Calculated properties

Calculations on the isolated neutral Ag–Sn diatomic system (lowest-energy electronic solution found) with scalar-relativistic r²SCAN yield a highest occupied orbital energy (1.4 Å apart) of -5.08 eV, a highest occupied orbital energy (1.5 Å apart) of -4.89 eV, a highest occupied orbital energy (1.6 Å apart) of -4.75 eV, a highest occupied orbital energy (1.8 Å apart) of -4.42 eV, a highest occupied orbital energy (2 Å apart) of -4.31 eV and a highest occupied orbital energy (2.2 Å apart) of -4.26 eV.
With scalar-relativistic r²SCAN, we obtain for the isolated neutral Si–Sc diatomic system (lowest-energy electronic solution found) a highest occupied orbital energy (0.15 Å apart) of -5.19 eV, a highest occupied orbital energy (0.2 Å apart) of -4.75 eV, a highest occupied orbital energy (0.25 Å apart) of -4.41 eV, a highest occupied orbital energy (0.3 Å apart) of -3.82 eV, a highest occupied orbital energy (0.35 Å apart) of -1.95 eV and a highest occupied orbital energy (0.4 Å apart) of -2.12 eV.
With scalar-relativistic r²SCAN, we obtain for the isolated neutral F–Hf diatomic system (lowest-energy electronic solution found) a highest occupied orbital energy (0.2 Å apart) of -3.17 eV, a highest occupied orbital energy (0.25 Å apart) of -3.10 eV, a highest occupied orbital energy (0.3 Å apart) of -3.17 eV, a highest occupied orbital energy (0.35 Å apart) of -3.99 eV, a highest occupied orbital energy (0.4 Å apart) of -4.20 eV and a highest occupied orbital energy (0.45 Å apart) of -5.07 eV.
With scalar-relativistic r²SCAN, we obtain for the isolated neutral Cl–Pt diatomic system (lowest-energy electronic solution found) a highest occupied orbital energy (0.7 Å apart) of -3.19 eV, a highest occupied orbital energy (0.8 Å apart) of -5.90 eV, a highest occupied orbital energy (0.9 Å apart) of -6.30 eV, a highest occupied orbital energy (1 Å apart) of -5.80 eV, a highest occupied orbital energy (1.1 Å apart) of -5.40 eV and a highest occupied orbital energy (1.2 Å apart) of -5.19 eV.
With scalar-relativistic r²SCAN, we obtain for an isolated pair of neutral Ar and Xe atoms (lowest electronic state found) a highest occupied orbital energy (3.25 Å apart) of -8.31 eV, a highest occupied orbital energy (3.5 Å apart) of -8.45 eV and a highest occupied orbital energy (3.75 Å apart) of -8.53 eV.
Calculations on the isolated neutral Sc–Cs diatomic system (lowest-energy electronic solution found) with scalar-relativistic r²SCAN yield a highest occupied orbital energy (0.25 Å apart) of -5.01 eV, a highest occupied orbital energy (0.3 Å apart) of -4.99 eV, a highest occupied orbital energy (0.35 Å apart) of -5.02 eV, a highest occupied orbital energy (0.4 Å apart) of -5.18 eV, a highest occupied orbital energy (0.45 Å apart) of -3.56 eV and a highest occupied orbital energy (0.5 Å apart) of -2.96 eV.
With scalar-relativistic r²SCAN, we obtain for the isolated neutral Rh–Ba diatomic system (lowest-energy electronic solution found) a highest occupied orbital energy (1.4 Å apart) of -2.66 eV, a highest occupied orbital energy (1.5 Å apart) of -2.65 eV, a highest occupied orbital energy (1.6 Å apart) of -2.66 eV, a highest occupied orbital energy (1.8 Å apart) of -2.75 eV, a highest occupied orbital energy (2 Å apart) of -2.90 eV and a highest occupied orbital energy (2.2 Å apart) of -3.04 eV.
Calculations on the isolated neutral Se–Br diatomic system (lowest-energy electronic solution found) with scalar-relativistic r²SCAN yield a highest occupied orbital energy (1.3 Å apart) of -3.52 eV, a highest occupied orbital energy (1.4 Å apart) of -3.75 eV, a highest occupied orbital energy (1.5 Å apart) of -4.00 eV, a highest occupied orbital energy (1.6 Å apart) of -4.25 eV, a highest occupied orbital energy (1.8 Å apart) of -4.77 eV and a highest occupied orbital energy (2 Å apart) of -5.24 eV.
Calculations on the isolated neutral Tc–Hf diatomic system (lowest-energy electronic solution found) with scalar-relativistic r²SCAN yield a highest occupied orbital energy (0.35 Å apart) of -4.62 eV, a highest occupied orbital energy (0.4 Å apart) of -2.79 eV, a highest occupied orbital energy (0.45 Å apart) of -2.91 eV, a highest occupied orbital energy (0.5 Å apart) of -2.02 eV, a highest occupied orbital energy (0.6 Å apart) of -1.89 eV and a highest occupied orbital energy (0.7 Å apart) of -2.14 eV.
Calculations on the isolated neutral Lu–Bi diatomic system (lowest-energy electronic solution found) with scalar-relativistic r²SCAN yield a highest occupied orbital energy (0.45 Å apart) of -4.33 eV, a highest occupied orbital energy (0.5 Å apart) of -3.01 eV, a highest occupied orbital energy (0.6 Å apart) of -4.14 eV, a highest occupied orbital energy (0.7 Å apart) of -5.08 eV, a highest occupied orbital energy (0.8 Å apart) of -5.03 eV and a highest occupied orbital energy (0.9 Å apart) of -4.90 eV.
Calculations on the isolated neutral O–Y diatomic system (lowest-energy electronic solution found) with scalar-relativistic r²SCAN yield a highest occupied orbital energy (1 Å apart) of -2.58 eV, a highest occupied orbital energy (1.1 Å apart) of -2.71 eV, a highest occupied orbital energy (1.2 Å apart) of -2.87 eV, a highest occupied orbital energy (1.3 Å apart) of -3.06 eV, a highest occupied orbital energy (1.4 Å apart) of -3.27 eV and a highest occupied orbital energy (1.5 Å apart) of -3.48 eV.
With scalar-relativistic r²SCAN, we obtain for an isolated pair of neutral F and Zr atoms (lowest electronic state found) a highest occupied orbital energy (1 Å apart) of -2.80 eV, a highest occupied orbital energy (1.1 Å apart) of -2.55 eV, a highest occupied orbital energy (1.2 Å apart) of -2.45 eV, a highest occupied orbital energy (1.3 Å apart) of -3.64 eV, a highest occupied orbital energy (1.4 Å apart) of -3.75 eV and a highest occupied orbital energy (1.5 Å apart) of -2.68 eV.